First-principles data

HfNiP (space group Pnma)
functional: HSE06
density of states N(E) averaged over approximately E<sub>F</sub> ± 0.4 eV: 0.343 states/eV per atom

Zr<sub>2</sub>VAuN (space group P4/mmm, No. 123), Cr<sub>V</sub> center, dopant: Cr, 12.5%
functional: HSE06
density of states N(E) averaged over approximately E<sub>F</sub> ± 0.4 eV: 0.325 states/eV per atom
electron spin polarization in an energy window around E<sub>F</sub>: 7.78 %
net magnetic moment of the simulation cell (spin only): 19.96 μ_B
max. atomic spin moment m<sub>s</sub>: 2.904 μ_B

YCoBN (space group P4/nmm, No. 129), Y<sub>i</sub><sup>×</sup> center, 32-atom simulation cell
functional: r2SCAN
density of states N(E) averaged over approximately E<sub>F</sub> ± 0.4 eV: 0.308 states/eV per atom

IrPd<sub>2</sub>Zn<sub>5</sub> (space group I4/mmm, No. 139)
functional: HSE06
density of states N(E) averaged over approximately E<sub>F</sub> ± 0.4 eV: 0.223 states/eV per atom

SrAuSbSe<sub>3</sub> (space group P2<sub>1</sub>/m, No. 11), Na<sub>Sr</sub> center, on 1 of 4 sublattice sites
functional: r2SCAN
density of states N(E) averaged over approximately E<sub>F</sub> ± 0.4 eV: 0.137 states/eV per atom

Au<sub>3</sub>SnSb<sub>2</sub> (space group I4/mmm, No. 139), Mg<sub>Sn</sub> center, on 1 of 5 sublattice sites
functional: HSE06
density of states N(E) averaged over approximately E<sub>F</sub> ± 0.4 eV: 0.352 states/eV per atom

LaIrAl<sub>3</sub> (space group I4mm, No. 107), Gd<sub>La</sub> center, on 1 of 5 sublattice sites
functional: r2SCAN
density of states N(E) averaged over approximately E<sub>F</sub> ± 0.4 eV: 0.556 states/eV per atom
electron spin polarization in an energy window around E<sub>F</sub>: 0.46 %
net magnetic moment of the simulation cell (spin only): 7.373 μ_B
max. atomic spin moment m<sub>s</sub>: 7.183 μ_B

U2CuAuSn2 (space group P-6m2), Ga substituting for Sn (next to 2 Au, 3 Cu and 6 U), 25% Ga
functional: MS-B86bl
density of states N(E) averaged over approximately E<sub>F</sub> ± 0.4 eV: 1.276 states/eV per atom
electron spin polarization in an energy window around E<sub>F</sub>: 44.96 %
net magnetic moment of the simulation cell (spin only): 10.3 μ_B
max. atomic spin moment m<sub>s</sub>: 2.363 μ_B

MgZrPd (space group P31m, No. 157), B<sub>i</sub><sup>×</sup> center, 27-atom simulation cell
functional: r²SCAN+D3(BJ)+SOC
remark: doubtful: the average over energy may be far from the value at the Fermi level itself, and can even change the other way
density of states N(E) averaged over approximately E<sub>F</sub> ± 0.4 eV: 0.718 states/eV per atom

NiAgCu<sub>2</sub>In<sub>8</sub> (space group C222, No. 21), Cd<sub>Cu</sub> center (next to 8 In and 2 Ni), on 1 of 6 sublattice sites
functional: PBEsol
density of states N(E) averaged over approximately E<sub>F</sub> ± 0.4 eV: 0.389 states/eV per atom

AuAg2 (space group P-62m), Pd substituting for Au (site 1 of 2), 1 in 9
functional: r²SCAN-L
density of states N(E) averaged over approximately E<sub>F</sub> ± 0.4 eV: 0.278 states/eV per atom

TiPd2Zn (space group I4/mmm)
functional: HSE06
remark: doubtful: the average over energy may be far from the value at the Fermi level itself, and can even change the other way
density of states N(E) averaged over approximately E<sub>F</sub> ± 0.4 eV: 0.395 states/eV per atom

TaMoCuAl8 (space group Cm)
functional: HSE06
remark: doubtful: the average over energy may be far from the value at the Fermi level itself, and can even change the other way
density of states N(E) averaged over approximately E<sub>F</sub> ± 0.4 eV: 0.169 states/eV per atom

TiPd<sub>9</sub>Te<sub>2</sub> (space group P4/mmm, No. 123)
functional: MGGAC
density of states N(E) averaged over approximately E<sub>F</sub> ± 0.4 eV: 0.682 states/eV per atom

Hf<sub>2</sub>SnSb<sub>3</sub> (space group P-4m2, No. 115), Vac<sub>Sb</sub><sup>×</sup> center (5-fold site), 24-atom simulation cell
functional: r2SCAN
density of states N(E) averaged over approximately E<sub>F</sub> ± 0.4 eV: 0.333 states/eV per atom

Sc<sub>2</sub>S (space group P6<sub>3</sub>mc, No. 186), Vac<sub>Sc</sub><sup>×</sup> center (site 1 of 2), 24-atom simulation cell
functional: vdW-DF3-opt1
density of states N(E) averaged over approximately E<sub>F</sub> ± 0.4 eV: 0.948 states/eV per atom